{"compound": "Cs2LiFeCl6", "space_group": "Fm-3m", "system": "(110) surface, 14.1 Å film", "method": "HSE06", "remark": "not the ground state", "net moment [μB/atom]": 0.50}
{"compound": "CaFePN", "space_group": "P4/nmm", "system": "(100) surface, 7.3 Å film", "method": "r2SCAN", "remark": "doubtful", "work function [eV]": 3.39}
{"compound": "SrSn5Te6", "space_group": "C2/m", "system": "(010) surface, 20.2 Å film", "method": "HISS", "electron affinity [eV]": 4.37}
{"compound": "rhombohedral ordered In0.25Ga0.75P0.25As0.75", "space_group": "R3m", "system": "(11-20) surface plane, 6.1 Å thick film", "method": "PBEsol", "ionization energy [eV]": 5.07}